compound, space group, case, theory, remark, surface formation energy [J m-2]
TaFeSi, Pnma, "(100) surface, 6.1 Å film", PET-OMat-S (machine-learned potential), -, 3.0
Pt4Pd4Bi, I4/mmm, "(100) surface, 4.2 Å film", DFT-r2SCAN, -, 1.8
(001) Zr2Ag4Zn3 surface, "Fmmm, No. 69", thickness t = 20.1 Å, DFT-PBEsol, -, 1.4
(110) SnTe3 surface, "P4/mmm, No. 123", thickness t = 9.4 Å, DFT-HSE06, doubtful: it includes the strain energy of another functional's geometry, 0.1
(110) BeCdO2 surface, "I-42d, No. 122", thickness t = 4.9 Å, PET-OMat-S+D3(BJ) (machine-learned potential), -, 1.2
(100) BaZn3Ga surface, "I4mm, No. 107", thickness t = 4.5 Å, HSE12s, doubtful: it includes the strain energy of another functional's geometry, 0.7
(010) MnP-type iridium monosilicide surface, -, thickness t = 8.1 Å, SevenNet-l3i5 (machine-learned potential), -, 1.5
(111) Mn3Pt surface, "Pm-3m, No. 221", thickness t = 8.3 Å, CHGNet 0.3.0 (machine-learned potential), -, 1.1
(010) AuAg4Sn surface, "Amm2, No. 38", thickness t = 9.2 Å, DFT-PBEsol, -, 0.9
(11-20) LaPtPdIn surface, "P-6m2, No. 187", thickness t = 11.5 Å, PET-MAD-S 1.6 (machine-learned potential), -, 1.1
InAl3As3Sb, P3m1, "(11-20) surface, 10.4 Å film", DFT-HSE06, -, 0.5
(110) Hf2Au3 surface, "I4/mmm, No. 139", thickness t = 9.8 Å, GAM, doubtful: it includes the strain energy of another functional's geometry, 1.4